formula; symmetry; functional; bulk/shear modulus ratio; speed of longitudinal sound waves [km/s]; sound velocity v_T (shear mode) [km/s]; v_m [km/s]; θ_Debye [K]; minimum phonon thermal conductivity [W/(m K)]
monoclinic Pt2Ti2GeSi; Pm; DFT-r2SCAN; 2.40; 5.34; 2.76; 3.09; 357; 0.91